Q: What does LAK give for L21 Ru2MnGa?
A: The spin magnetic moment μS on the manganese atom is 3.40 μB.